Computed values

a-InGaZnO4 obtained at a quenching rate of 270 K ps⁻¹, O atom (bonded to 1 In and 3 Zn at 1.89 to 2.11 Å), sample 7, generated by quenching, no defect introduced; HSE06 on r2SCAN geometries (remark: such values missed their lab check; a learned potential made the glass); NQCC C_Q for ¹⁷O -2.24 MHz